First-principles data

[rev-vdW-DF2] Pb2CdI6 (P3m1): volume = 40 A^3/atom
[GLLB-SC] ScBN2 (Pna21): hole conductivity effective mass (directional harmonic mean) = 1.094 m₀
[LAK] GeSSe, isolated sheet, +2% in-plane biaxial strain (remark: doubtful: it includes the strain energy of another functional's geometry): E_strained − E_unstrained = 3.742 meV per atom
[DFT (PBEsol)] Fe6CoPt (P4/mmm): net magnetization = 2.3 Bohr magnetons per atom